Computed values

rev-vdW-DF2//r²SCAN+rVV10 run on a-SiO₂ slab with a surface OH concentration of 4.1 per nm², reaction (O)2Sn(NMe2)2* + H2O → (O)2Sn(NMe2)(OH)* + HNMe2 (co-reactant's ligand exchange; following O-H* + Sn(NMe2)4 → O-Sn(NMe2)3* + HNMe2 and then O-H* + O-Sn(NMe2)3* → (O)2Sn(NMe2)2* + HNMe2; the grafted Sn is bonded to two O of the surface), slab area 1.45 nm² per cell (remark: r2SCAN+rVV10 missed its lab check on barriers; one patch of a glass that a learned potential made) finished: activation barrier (from the adsorbed state) = 0.39 eV, transition-state energy (relative to the separated reactants) = -0.26 eV, reverse barrier (from the adsorbed products) = 1.13 eV, overall barrier (largest rise from any state to a later one, desorption included) = 1.44 eV